Calculated properties

We ran HISS on a single Cl-for-O substitution in an amorphous oxide with cation composition In:Ga:Zn = 1:4:1 (3-fold O site, pre-defect bonds to Ga of 1.90/1.90/1.92 Å) (remark: a learned potential made the glass; not checked against measurements; one site in one model; may include the glass's own relaxation; includes a lasting rearrangement of the glass) and found that its (+/-) thermodynamic transition level below the conduction band edge is -0.04 eV.
We ran r2SCAN+rVV10 on the band of the symmetric N-H stretch of weakly hydrogen-bonded NH2 bonded to Si (2 modes per cell) at the reacting site after the step N-H* + Hf(MeCp)2Me(OMe) → N-Hf(MeCp)2(OMe)* + CH4 on β-Si3N4(0001) with 6.0 NH2/nm² and 6.0 NH/nm² (cell area 1.5 nm²) (remark: the product may have lower forms) and found that its average length of the bonds undergoing the stretching vibration is 1.013 Å, its axial component of the bond's Cartesian interatomic force constant is 41.3 eV/Å² and its hydrogen-bond length from H to N or O is 2.33 Å.
When a surface Ni atom (bonded to 6 Al and 4 Ni, and to Si of the adsorbate; 0.1 Å below the adsorbate-free surface's top heavy atom) beside reacted Si2Cl6 (split into Cl5Si2 (on Ni) and Cl (on Al and Ni)) on clean (110) surface of NiAl (at a coverage of 1.08/nm²) is calculated with r2SCAN on r2SCAN+rVV10 geometries (remark: other products may be lower), the net Bader charge of the nickel atom in the ground state is -1.89 e and the Bader charge of Ni with the core hole (hole charge included) is -1.09 e.
We ran r²SCAN on germanium solute at the Σ9 (114)[1-10] coincidence-site-lattice symmetric tilt boundary in bcc molybdenum (solute concentration at the boundary of 1 atom/0.84 nm²) (remark: not checked against measurements) and found that its free-surface segregation energy, ΔE_seg^FS, relative to substitutional solute in bulk Mo, with the solute where cleavage leaves it (negative = segregation favored) is -2.35 eV.
We ran optB88-vdW//r2SCAN+rVV10 on the reaction C6H6N* + H2 → aniline + H* at a full inhibitor layer of aniline (bound by aniline + OH* → C6H6N* + H2O; 2.3 per nm²) on hydroxylated m-ZrO2(-111) with 4.5 bridging OH/nm² (1.33 nm² supercell) (remark: r2SCAN+rVV10 missed its lab check on layers' densities and losses) and found that its ETS − EIS, with the adsorbed state as initial state (IS) is 0.94 eV, its apparent barrier (transition state vs. separated reactants) is 0.83 eV, its adsorbed-product state energy with respect to the isolated reactants is 0.58 eV, its overall reaction energy, separated reactants to separated products is 1.87 eV and its reaction energy for desorption of the gaseous product is 1.29 eV.
When an O atom (of a hydroxyl; neighbours Zn at 1.97 Å (which has 5 O), In at 2.13 Å (6 O); H at 0.984 Å; 0.98 Å from the defect) at interstitial H (charge +1; as a hydroxyl; nearest metals Zn at 2.3 Å, In at 2.6 Å, Ga at 2.6 Å, Zn at 2.7 Å and In at 3.0 Å) in InGaZnO4 quenched into the amorphous state at 270 K ps⁻¹ is calculated with LAK on r2SCAN geometries (remark: such values missed their lab check; a learned potential made the glass), the C_Q(¹⁷O) is -4.84 MHz and the quadrupole asymmetry parameter η is 0.77.
We ran HSE on Ga-site Mn in β-Ga2O3 (lowest-energy configuration for each charge state) (remark: the supercell may bias an open shell's anisotropy; not checked against measurements) and found that its strain derivative of the defect formation energy, dE_f/dε, for biaxial tension in the (001) plane, q = +1, EF at the VBM is 57 meV/% and its formation energy strain slope, uniaxial tension ∥ [100], q = +1, EF − E_VBM = 0 is 20 meV/%.
We ran HSE06 on r2SCAN+rVV10 geometries on a free-standing (010) film of 5 cation layers cut from monoclinic (P21/c) HfO2 (bare) (remark: not checked against measurements; it may have no barrier to the lower form; only metastable; the k-mesh can miss a band edge) and found that its IE (higher-E_vac face) is 8.57 eV, its surface ionization potential on the side where the vacuum level lies lower is 8.48 eV, its electron affinity Eea of the termination with the higher vacuum energy is 3.62 eV, its depth of the conduction band minimum below the lower of the two surface vacuum levels is 3.53 eV and its calculated VBM–CBM gap (counting any surface states) is 4.95 eV.